Calculated properties

bare Pt(111) surface, ordered monolayer of the phosphonic acid C6H6F9O3P (R-PO(OH)2 → RPO3H* + ½ H2, R = 1H,1H,2H,2H-perfluorohexyl), 2.5 molecules/nm², 1 per cell by rev-vdW-DF2 (remark: this kind of calculation missed its lab check; such tilts were far too large) → tilt angle of the tails relative to the surface normal 63 deg